DFT (PBEsol) predicts that Y2AgNi3Ge4 (C222) has a cell length a of 5.757 Å, a cell length b of 5.790 Å and a c-axis lattice parameter of 9.777 Å.
r2SCAN meta-GGA gives tetragonal Au5Cu4Al (P4/mmm, No. 123) a cell length a of 3.193 Å and a c-axis lattice parameter of 14.50 Å.